{"compound": "Pd2PbO3", "space_group": "Cmmm", "method": "r2SCAN", "maximum distance from Pb to its first-shell neighbors [angstrom]": 2.777}
{"compound": "Cu", "system": "+1.6% uniaxial strain along [110], other dimensions held", "method": "GFN1-xTB (tight binding)", "E_strain [meV/atom]": 1.148, "σ_uniaxial (tensile > 0) [GPa]": 1.387}
{"compound": "ZrAl2SrO6", "space_group": "P4/mmm", "method": "PW91", "hole conductivity effective mass (directional harmonic mean) [m₀]": 0.788}
{"compound": "CoCdO2", "space_group": "P-4m2", "system": "-1% uniaxial strain along [110]", "method": "PBEsol", "remark": "doubtful", "N(E) within ~0.4 eV of EF [states/eV per atom]": 0.499}
{"compound": "LiYZn6P5", "space_group": "I4mm", "system": "at 1.5 GPa", "method": "LDA", "N(E) within ~0.4 eV of EF [states/eV per atom]": 0.243}
{"compound": "KF", "space_group": "Fm-3m", "system": "+2% uniaxial strain along [001], other dimensions held", "method": "revPBE+D3(BJ)", "remark": "doubtful", "hole conductivity effective mass (directional harmonic mean) [m₀]": 2.946}
{"compound": "TiPbBa2O6", "space_group": "Fm-3m", "method": "MACE-MPA-0 (machine-learned potential)", "lowest zone-centre optic mode frequency (negative when imaginary) [cm^-1]": 47.29}
{"compound": "Cd2SSe", "space_group": "P3m1", "system": "+1% biaxial strain in the (0001) plane", "method": "optB88-vdW", "computed band gap Eg [eV]": 0.53}